Q: What does r2SCAN meta-GGA give for a TiN contact to InAlP2(001)?
A: The interface energy E_int is 1.63 J/m^2.